Task: estimate the r²SCAN + spin-orbit coupling result for tetragonal NaAgPbF6 (space group P42nm).
Answer: valence-band spin-splitting energy 4 meV and conduction band spin-splitting energy 0.00 meV

Q: What does r²SCAN + spin-orbit coupling give for orthorhombic CaSn2O5 (space group Cmcm)?
A: The valence-band spin-splitting energy is 0.00 meV, the valence-band spin-splitting constant is 0.00 eV Å, the conduction band spin-splitting energy is 0.00 meV and the k-linear conduction-band spin-splitting coefficient is 0.00 eV Å.

Task: estimate the r²SCAN + spin-orbit coupling result for orthorhombic ZnH2SBr2 (space group Cmc21).
Answer: valence-band spin-splitting energy 18 meV and conduction band spin-splitting energy 0.00 meV

Task: estimate the r²SCAN + spin-orbit coupling result for orthorhombic AgSe3I (space group Pmna).
Answer: valence-band spin-splitting energy 0.00 meV, valence-band spin-splitting constant 0.00 eV Å, conduction band spin-splitting energy 0.00 meV and k-linear conduction-band spin-splitting coefficient 0.00 eV Å

Q: What does r²SCAN + spin-orbit coupling give for monoclinic NaScSn2Cl8 (space group P2/m)?
A: The valence-band spin-splitting energy is 0.00 meV, the valence-band spin-splitting constant is 0.00 eV Å, the conduction band spin-splitting energy is 0.00 meV and the k-linear conduction-band spin-splitting coefficient is 0.00 eV Å.

Q: What does r²SCAN + spin-orbit coupling give for 2H-lead iodide?
A: The valence-band spin-splitting energy is 0.00 meV, the valence-band spin-splitting constant is 0.00 eV Å, the conduction band spin-splitting energy is 0.00 meV and the k-linear conduction-band spin-splitting coefficient is 0.00 eV Å.

Task: estimate the r²SCAN + spin-orbit coupling result for tetragonal Ta4Ir5Sb5 (space group I-4).
Answer: valence-band spin-splitting energy 30 meV, valence-band spin-splitting constant 0.26 eV Å, conduction band spin-splitting energy 9 meV and k-linear conduction-band spin-splitting coefficient 0.17 eV Å

Q: What does r²SCAN + spin-orbit coupling give for monoclinic C6H6N2O2 (space group P21/c)?
A: The valence-band spin-splitting energy is 0.00 meV, the valence-band spin-splitting constant is 0.00 eV Å, the conduction band spin-splitting energy is 0.00 meV and the k-linear conduction-band spin-splitting coefficient is 0.00 eV Å.

Task: estimate the r²SCAN + spin-orbit coupling result for monoclinic GaHCl2 (space group C2/c).
Answer: valence-band spin-splitting energy 0.00 meV, valence-band spin-splitting constant 0.00 eV Å, conduction band spin-splitting energy 0.00 meV and k-linear conduction-band spin-splitting coefficient 0.00 eV Å

Q: What does r²SCAN + spin-orbit coupling give for monoclinic C3H10CdNO7P (space group Cc)?
A: The valence-band spin-splitting energy is 2 meV and the conduction band spin-splitting energy is 0.00 meV.

Q: What does r²SCAN + spin-orbit coupling give for trigonal SrHfWO6 (space group P-31c)?
A: The valence-band spin-splitting energy is 0.00 meV, the valence-band spin-splitting constant is 0.00 eV Å, the conduction band spin-splitting energy is 0.00 meV and the k-linear conduction-band spin-splitting coefficient is 0.00 eV Å.

Q: What does r²SCAN + spin-orbit coupling give for AgIn4AlSe8 (space group P-42m)?
A: The valence-band spin-splitting energy is 0.00 meV, the conduction band spin-splitting energy is 0.00 meV and the k-linear conduction-band spin-splitting coefficient is 0.06 eV Å.

Task: estimate the r²SCAN + spin-orbit coupling result for monoclinic CaAsO2I (space group P21/m).
Answer: valence-band spin-splitting energy 0.00 meV, valence-band spin-splitting constant 0.00 eV Å, conduction band spin-splitting energy 0.00 meV and k-linear conduction-band spin-splitting coefficient 0.00 eV Å

Task: estimate the r²SCAN + spin-orbit coupling result for triclinic ZnSb2H4F16 (space group P-1).
Answer: valence-band spin-splitting energy 0.00 meV, valence-band spin-splitting constant 0.00 eV Å, conduction band spin-splitting energy 0.00 meV and k-linear conduction-band spin-splitting coefficient 0.00 eV Å

Q: What does r²SCAN + spin-orbit coupling give for monoclinic La4Te3S4 (space group C2/m)?
A: The valence-band spin-splitting energy is 0.00 meV, the valence-band spin-splitting constant is 0.00 eV Å, the conduction band spin-splitting energy is 0.00 meV and the k-linear conduction-band spin-splitting coefficient is 0.00 eV Å.

Task: estimate the r²SCAN + spin-orbit coupling result for orthorhombic Rb3AuH4 (space group Pmmn).
Answer: valence-band spin-splitting energy 0.00 meV, valence-band spin-splitting constant 0.00 eV Å, conduction band spin-splitting energy 0.00 meV and k-linear conduction-band spin-splitting coefficient 0.00 eV Å

Q: What does r²SCAN + spin-orbit coupling give for orthorhombic Cs2ZnZrS4 (space group Fddd)?
A: The valence-band spin-splitting energy is 0.00 meV, the valence-band spin-splitting constant is 0.00 eV Å, the conduction band spin-splitting energy is 0.00 meV and the k-linear conduction-band spin-splitting coefficient is 0.00 eV Å.

Task: estimate the r²SCAN + spin-orbit coupling result for C16H12BrClO2S (space group P-1).
Answer: valence-band spin-splitting energy 0.00 meV, valence-band spin-splitting constant 0.00 eV Å, conduction band spin-splitting energy 0.00 meV and k-linear conduction-band spin-splitting coefficient 0.00 eV Å

Task: estimate the r²SCAN + spin-orbit coupling result for β-silver iodide.
Answer: valence-band spin-splitting energy 0.00 meV and conduction band spin-splitting energy 0.00 meV

Task: estimate the r²SCAN + spin-orbit coupling result for rhombohedral AcSI (space group R-3m).
Answer: valence-band spin-splitting energy 0.00 meV, valence-band spin-splitting constant 0.00 eV Å, conduction band spin-splitting energy 0.00 meV and k-linear conduction-band spin-splitting coefficient 0.00 eV Å

Task: estimate the r²SCAN + spin-orbit coupling result for monoclinic ordered Zr0.5Ti0.5O2 (space group P2/c).
Answer: valence-band spin-splitting energy 0.00 meV, valence-band spin-splitting constant 0.00 eV Å, conduction band spin-splitting energy 0.00 meV and k-linear conduction-band spin-splitting coefficient 0.00 eV Å

Q: What does r²SCAN + spin-orbit coupling give for Na2LiBO3 (space group C2)?
A: The valence-band spin-splitting energy is 0.00 meV and the conduction band spin-splitting energy is 0.00 meV.

Q: What does r²SCAN + spin-orbit coupling give for vacancy-ordered double perovskite rubidium hexabromoplatinate (space group Fm-3m)?
A: The valence-band spin-splitting energy is 0.00 meV, the valence-band spin-splitting constant is 0.00 eV Å, the conduction band spin-splitting energy is 0.00 meV and the k-linear conduction-band spin-splitting coefficient is 0.00 eV Å.

Q: What does r²SCAN + spin-orbit coupling give for orthorhombic BaSr2SnCl8 (space group Pmmm)?
A: The valence-band spin-splitting energy is 0.00 meV, the valence-band spin-splitting constant is 0.00 eV Å, the conduction band spin-splitting energy is 0.00 meV and the k-linear conduction-band spin-splitting coefficient is 0.00 eV Å.

Q: What does r²SCAN + spin-orbit coupling give for monoclinic BiMoO4Cl (space group C2/m)?
A: The valence-band spin-splitting energy is 0.00 meV, the valence-band spin-splitting constant is 0.00 eV Å, the conduction band spin-splitting energy is 0.00 meV and the k-linear conduction-band spin-splitting coefficient is 0.00 eV Å.

Task: estimate the r²SCAN + spin-orbit coupling result for trigonal barium cadmium tantalate (space group P-3m1).
Answer: valence-band spin-splitting energy 0.00 meV, valence-band spin-splitting constant 0.00 eV Å, conduction-band split-off energy 0.32 eV, conduction band spin-splitting energy 0.00 meV and k-linear conduction-band spin-splitting coefficient 0.00 eV Å

Q: What does r²SCAN + spin-orbit coupling give for tetragonal Na2LiAsS4 (space group I-42m)?
A: The valence-band spin-splitting energy is 0.00 meV and the conduction band spin-splitting energy is 0.00 meV.

Task: estimate the r²SCAN + spin-orbit coupling result for orthorhombic BaIn2Te4 (space group Cccm).
Answer: valence-band spin-splitting energy 0.00 meV, valence-band spin-splitting constant 0.00 eV Å, conduction band spin-splitting energy 0.00 meV and k-linear conduction-band spin-splitting coefficient 0.00 eV Å

Task: estimate the r²SCAN + spin-orbit coupling result for monoclinic C9H10N2 (space group P21).
Answer: valence-band spin-splitting energy 0.00 meV and conduction band spin-splitting energy 0.00 meV

Task: estimate the r²SCAN + spin-orbit coupling result for BaSrAg2Se2F2 (space group P4mm).
Answer: valence-band spin-splitting energy 0.00 meV and conduction band spin-splitting energy 0.00 meV

Q: What does r²SCAN + spin-orbit coupling give for monoclinic Na2AgPaS4 (space group P2/m)?
A: The valence-band spin-splitting energy is 0.00 meV, the valence-band spin-splitting constant is 0.00 eV Å, the conduction band spin-splitting energy is 0.00 meV and the k-linear conduction-band spin-splitting coefficient is 0.00 eV Å.

Q: What does r²SCAN + spin-orbit coupling give for trigonal ordered CaI1.5Br0.5 (space group P-3m1)?
A: The valence-band spin-splitting energy is 0.00 meV, the valence-band spin-splitting constant is 0.00 eV Å, the conduction band spin-splitting energy is 0.00 meV and the k-linear conduction-band spin-splitting coefficient is 0.00 eV Å.